Simulation summary

1. GaInS2 [R3m, rhombohedral], neutral In_Ga, vs. pure elements, 28 atoms/cell: PET-MAD-S 1.6+D3(BJ) (machine-learned potential) formation enthalpy -0.01 eV
2. Al2GaO6Sc [R3, rhombohedral]: PBE volume 9.9 Å3/atom